Simulation summary

rev-vdW-DF2//r2SCAN+rVV10 predicts that the reaction PH3(g) + CH3* → PH2* + CH4(g) (exchange with a surface group; the molecule's H atom bonds to the surface group's C atom, and the rest of the molecule stays on the surface) at a surface Ga atom on otherwise clean GaAs(111)A-2×2 (a neighbouring As bears H, 1.66 nm² cell) (remark: not checked against measurements) has an adsorption energy prior to reaction, negative for binding of -0.51 eV, a reaction energy ΔE, separated reactants → separated products of -0.74 eV, a ΔE_rxn from the separated reactants to the adsorbed products, prior to desorption of -0.88 eV and an E_des (product) of 0.13 eV. DFT-PBEsol gives the band of the Si-O stretch of OH bonded to Si (the higher in wavenumber of 2 such; 3 modes per cell) on a-Si₂N₂O surface (1.7 NH₂ nm⁻², 3.4 OH nm⁻², 3.4 NH nm⁻²) (1.2 nm² surface cell) (remark: such values missed their lab check in r2SCAN+rVV10; one small patch, and a learned potential made the glass) a harmonic vibrational frequency (intensity-weighted average) of 937 cm^-1. LAK on r2SCAN geometries gives a Zn atom (bonded to 4 O at 1.88 to 2.05 Å) in amorphous indium gallium zinc oxide with an atomic ratio of In:Ga:Zn = 3:1:1 (melt-quench model no. 7, without defects) (remark: such values missed their lab check; a learned potential made the glass) a nuclear quadrupole coupling constant C_Q of ⁶⁷Zn of 32.6 MHz. TASK on r2SCAN geometries gives heavily doped ZnSe (F-43m) with 1.56% substitution of Zn by Na ([Na] = 3.4×10²⁰ cm⁻³) (periodic dopants in charge state q = 0, undoped lattice parameters from r2SCAN, w/o SOC) (remark: the same calculation in HSE06 missed its lab check) a BM shift (undoped host, RBA, same hole density p) of 0.172 eV, an optical effective mass m*_opt (undoped host, rigid bands, same hole concentration) of 0.680 m_e and an unscreened plasma frequency ħω_p (rigid-band model of the undoped host, same hole density) of 0.834 eV. r2SCAN on r2SCAN+rVV10 geometries gives an N atom (in C12H30N4W; bonded to 2 C and W) of reacted W(NtBu)2(NMe2)2 (split into C10H24N3W (on N and Ta) and C2H6N (on Ta)) on clean c-TaN(100) with a distorted structure (at a coverage of 0.65/nm²) (remark: the thin slab distorts; the surface is metastable, as it has a lower form; other products may be lower; the hole is probably overscreened in this small cell) a QTAIM charge of N in the presence of the core hole, including the hole's charge of -1.18 e and a Bader electron gain ΔN of the adsorbate in response to core ionization (overestimates the transferred charge) of 0.72. DFT (r2SCAN) predicts that an O atom (bonded to 1 In, 1 Ga and 1 Zn; to 1 In, 1 Ga and 2 Zn without the defect; 3.36 Å from the defect) at an O vacancy (charge +2; the missing O was bonded to 2 In and 1 Zn; nearest metals Zn at 2.3 Å, In at 2.3 Å, In at 2.8 Å, In at 3.1 Å and In at 3.2 Å) in amorphous In-Ga-Zn oxide (In:Ga:Zn = 2:1:3) (remark: such values missed their lab check; a learned potential made the glass) has a ¹⁷O quadrupolar coupling constant C_Q of 4.76 MHz and an asymmetry η_Q of the quadrupole coupling tensor of 0.57. DD-PBE0 on HSE06 geometries predicts that Hg on Al's site in wurtzite AlN (P63mc) (charge +1, spin 1, about Cs symmetry, nucleus: Al with 4 N at 1.88 to 1.90 Å, 1.9 Å from the atom with the most spin, mean of 2 alike) has an e²qQ/h of ²⁷Al of 4.81 MHz and a Voronoi atomic spin population ρ of -0.002 electrons. r2SCAN ΔSCF on HSE06 geometries predicts that a Si atom (bonded to 2 O at 1.64 to 1.66 Å, 1 C at 1.97 Å and 1 Si at 2.52 Å; 1.3 Å from the defect's centre; 0.8 Å into the amorphous SiO2 from the interface) at an O vacancy with added H (charge -1; 0.8 Å into the amorphous SiO2 from the interface) in a stack of SiO2 on 4H-SiC(11-20) (remark: atoms' shifts narrowly missed their lab check; one small model of the interface; its carriers may lie in a trap of the stack's own; the passivant doesn't stay bonded at the defect; the frozen core made Si's shifts 12% too large in test molecules; includes this model's interface dipole) has a Si 2p CLS vs. the mean BE inside defect-free 4H-SiC of 0.23 eV.